DFT results

DFT (r2SCAN) predicts that Ir$_2$Lu (space group Fd$\bar{3}$m, No. 227) has a root-mean-square Fermi velocity of 2.90 10⁵ m/s, a plasma frequency along a of 2.71 eV, a plasma frequency along b of 2.71 eV and a plasma frequency along c of 2.71 eV.
DFT (r2SCAN) gives CrB-type NiPr a root-mean-square Fermi velocity of 4.57 10⁵ m/s, a plasma frequency along a of 4.53 eV, a plasma frequency along b of 3.08 eV and a plasma frequency along c of 5.12 eV.
DFT (r2SCAN) predicts that CoGaTh (space group P$\bar{6}$2m, No. 189) has a root-mean-square Fermi velocity of 3.14 10⁵ m/s, a plasma frequency along a of 2.63 eV, a plasma frequency along b of 2.63 eV and a plasma frequency along c of 3.65 eV.
DFT (r2SCAN) predicts that Ir$_2$Ru (space group P$\bar{3}$m1, No. 164) has a root-mean-square Fermi velocity of 7.25 10⁵ m/s, a plasma frequency along a of 10.07 eV, a plasma frequency along b of 10.07 eV and a plasma frequency along c of 8.34 eV.
DFT (r2SCAN) gives IrTh (space group Cmcm, No. 63) a root-mean-square Fermi velocity of 6.82 10⁵ m/s, a plasma frequency along a of 5.64 eV, a plasma frequency along b of 4.86 eV and a plasma frequency along c of 6.12 eV.
DFT (r2SCAN) gives Al$_7$Zn$_5$ (space group Pmm2, No. 25) a root-mean-square Fermi velocity of 12.50 10⁵ m/s, a plasma frequency along a of 8.66 eV, a plasma frequency along b of 9.28 eV and a plasma frequency along c of 9.69 eV.
DFT (r2SCAN) predicts that Ir$_7$Lu (space group Fm$\bar{3}$m, No. 225) has a root-mean-square Fermi velocity of 6.51 10⁵ m/s, a plasma frequency along a of 7.31 eV, a plasma frequency along b of 7.31 eV and a plasma frequency along c of 7.31 eV.
DFT (r2SCAN) gives RhTa (space group Pmma, No. 51) a root-mean-square Fermi velocity of 4.62 10⁵ m/s, a plasma frequency along a of 3.99 eV, a plasma frequency along b of 6.03 eV and a plasma frequency along c of 5.32 eV.